Calculated properties

- monoclinic Ti5C2N3 (C2/m): revPBE formation energy -1.50 eV/atom
- Ti6GaPb (P-6m2), +3% uniaxial strain along [11-20], other dimensions held: DFT-r2SCAN energy relative to the unstrained cell 7.140 meV/atom, uniaxial stress, positive in tension 4.401 GPa
- rhombohedral ZrTaCN (R3m): WC (remark: doubtful: it includes the strain energy of another functional's geometry) formation energy -1.22 eV/atom
- tetragonal Cs2BaV4O12 (P4/mmm): PBE+U magnetic moment 0.00 μB/atom
- hexagonal CrTaS4 (P-6m2): LDA (VWN) density of states within about 0.2 eV of the Fermi level 0.432 states/eV per atom
- tetragonal NaSr2SiI (P4mm), uniaxially strained by -2% along [001]: DFT-r2SCAN (remark: without LO-TO splitting) highest zone-center phonon 301 cm-1
- Hf2TiS5Se, 2D slab: DFT-PBEsol hole mass (harmonic mean over directions) 0.209 m_e
- NaLuTi2O6 (Amm2): DFT-PBE formation energy -2.98 eV/atom